DFT results

Mo(C6H6)(NH3)* dissociation to Mo(NH3)* + C6H6* on β-Mo2N(001) (Mo/N termination); harmonic transition-state theory on optB88-vdW//rev-vdW-DF2 (remark: the same calculation in rev-vdW-DF2 missed its lab check on barriers; close to its periodic image, so may depend on the cell's size); log10 of the forward rate constant in s⁻¹ (200 °C) 5.9; log10 of the forward rate constant in s⁻¹ (300 °C) 7.3; log10 of the forward rate constant in s⁻¹ (400 °C) 8.2